MS2 run on ZB GaAs(110), 10.2 Å film finished: E_vac − E_VBM = 5.1 eV [experiment: ionisation energy = 5.56 eV (single crystal, (110) face, cleaved surface, photoelectric yield)]
PBE run on La1 O2 Rb1(11-20) (space group R-3m), 7.5 Å film finished: E_vac − E_VBM = 3.2 eV
PBE+D3(BJ) run on CdI2-type HfSe2, atomically thin sheet, 1 layer finished: E_vac − E_VBM = 5.5 eV
PBEsol run on ordered Rb0.5Li0.5F(001) (space group C2/c), 3.9 Å film finished: E_vac − E_VBM = 6.1 eV